Simulation summary

O at a subsurface interstitial site of Cu(111), weakest-bound O at 9.9 atoms/nm² (5/cell), most stable subsurface site at depth ≤ 2.15 Å, others still adsorbed
functional: rev-vdW-DF2
remark: the layer reconstructs the surface, and other reconstructions may be lower; a host atom moved far off its site; metastable, as a structure with a displaced host atom lies lower
vibrational frequency of O in the fixed host (lowest of three modes): 166 cm⁻¹
vibrational frequency of O in the fixed host (middle of three modes): 294 cm⁻¹
vibrational frequency of O in the fixed host (highest of three modes): 439 cm⁻¹